Computed values

At the PBE0-D3(BJ)/SMD//B3LYP-D4 level, the aqueous cleavage of the Si-O bond of Si(OH)3-OH by water (helped by acetic acid) (with 3 extra explicit water molecules and 1 M etchant, via an associative route) (remark: this method missed its lab check; the change with temperature is unreliable) shows a log10 of the Eyring rate per bond in s⁻¹ (80 °C, 1 mol/L of etchant) of 1.7.

According to r2SCAN, Ca-Ti co-doped wurtzite AlN with 8.33% Ca and 8.33% Ti on the cation sites ((0001) layer under equibiaxial strain of +2%, one Al40Ca4Ti4N48 special quasi-random cell, domain-wall-free polarity inversion through the h-BN-like layered structure) (remark: the same calculation in r2SCAN+rVV10 missed its lab check; real films switch at far lower fields) has an intrinsic coercive field from the path's steepest slope (forward) of 24.5 MV/cm and an intrinsic coercive field from the path's steepest slope (backward) of 23.1 MV/cm.